Calculated properties

At the HSE06 level, C10H6CuN4NiS4 in P42/mmc shows a calculated Eg of 1.61 eV.

At the r2SCAN level, RbGeF5 in P4/mmm shows a calculated Eg of 6.19 eV.

According to r2SCAN+U, CrSb(SeO3)4 in P21/c has a calculated Eg of 2.73 eV.

According to HSE06, Cs3LaPm2Te6 in C2/m (remark: 4f levels left out) has a calculated Eg of 1.99 eV.

At the r2SCAN level, Sr2PdPt4Sb3 in P-4m2 shows a calculated Eg of 0.00 eV.

Measurements on SbSeBr (Pnma) find a band gap of 1.84 eV (SbSI type). According to HSE06, antimony selenobromide in Pnma has a calculated Eg of 1.89 eV.

At the HSE06 level, Sr3ScHf2O9 in P-3m1 shows a calculated Eg of 0.00 eV.

At the HSE06 level, CmSCl in P21/c shows a calculated Eg of 3.69 eV.

At the HSE06 level, RbCu2RhCl8 in P-3 shows a calculated Eg of 1.85 eV.

At the r2SCAN level, KEuIrH6 in F-43m shows a calculated Eg of 0.40 eV.

At the HSE06 level, Ra2CeO4 in Pbam shows a calculated Eg of 3.93 eV.

According to HSE06, HgU2I6 in P-31m has a calculated Eg of 2.34 eV.

According to HSE06, alpha-yttrium sulfide fluoride has a calculated Eg of 2.28 eV.

At the HSE06 level, KNaSi2O5 in P21/c shows a calculated Eg of 6.42 eV.

At the HSE06 level, CsMg2Zn2P3 in Pmmm shows a calculated Eg of 1.79 eV.

According to HSE06, LiTl3Pu2S6 in C2/m has a calculated Eg of 1.22 eV.

According to GW (G0W0 from r2SCAN), BaSi6ON8 in Imm2 has a calculated Eg of 6.43 eV.

According to HSE06, AgMn2InTe4 in I-42m has a calculated Eg of 2.11 eV.

According to r2SCAN, Ca3Si9B36C in R3m has a calculated Eg of 1.87 eV.

At the r2SCAN+rVV10 level, CrSbS2 in Pc shows a calculated Eg of 0.00 eV.

According to r2SCAN+rVV10, C13H13BrN2O5 in P21 has a calculated Eg of 2.30 eV.

According to HSE06, CsK2FeCl5 in I4/mcm has a calculated Eg of 3.67 eV.

At the r2SCAN+rVV10 level, HgInAlTe2Se2 in P1 shows a calculated Eg of 1.27 eV.

At the HSE06 level, KTl2SbBr6 in R3 shows a calculated Eg of 3.50 eV.

According to r2SCAN+U, Li4Fe3Cr3Nb2O16 in Cm has a calculated Eg of 1.56 eV.

At the HSE06 level, BaTaS3 in P63/mmc shows a calculated Eg of 0.00 eV.

At the HSE06 level, NaMgAlCl6 in P-31c shows a calculated Eg of 6.45 eV.

At the HSE06 level, Gd(NO3)3 in P21/c shows a calculated Eg of 5.34 eV.

According to r2SCAN, LiY4ZnAl2 in R-3m has a calculated Eg of 0.00 eV.

At the r2SCAN level, Ti2Ge in P63/mmc shows a calculated Eg of 0.00 eV.

According to HSE06, Ge5As2Te8 in P-3m1 has a calculated Eg of 0.24 eV.

According to HSE06, indium oxybromide in Pmmn has a calculated Eg of 3.32 eV.